First-principles data

We ran HSE06 ΔSCF on r2SCAN+rVV10 geometries on a surface Si atom (bonded to 2 Si and Ge, and to O of the adsorbate; 2.8 Å below the adsorbate-free surface's top heavy atom) beside reacted RuO4 (split into O2Ru (on Ge and Si), O (on Si) and O (on Ge and Si)) on (100) surface of Si0.5Ge0.5 with each dimer capped by OH at silicon and H at germanium, the groups alternating sides along the row (0.82 nm⁻² coverage) (remark: its lab check passed, but had no case like this; one random arrangement of the alloy; other products may be lower) and found that its Si 2p3/2 BE (vs. E_vac of the adsorbate-free surface, one-point calibration to experiment) is 104.84 eV and its Si 2p3/2 BE shift from the substrate signal is 1.11 eV.
When a surface Si atom (bonded to 3 N, and to O of the adsorbate; 1.7 Å below the adsorbate-free surface's top heavy atom) beside reacted O3 (split into O (on N) and O2 (on Si)) on amorphous Si3N4 with 4.3 F and 4.3 NH per nm² (coverage 0.86 per nm²) is calculated with HSE06 ΔSCF on r2SCAN+rVV10 geometries (remark: its lab check passed, but had no case like this; one small patch, and a learned potential made the glass; the surface is metastable, as it has a lower form; other products may be lower), the Si 2p3/2 BE (vs. E_vac of the adsorbate-free surface, one-point calibration to experiment) is 107.20 eV and the Si 2p3/2 BE shift from the substrate signal is 0.11 eV.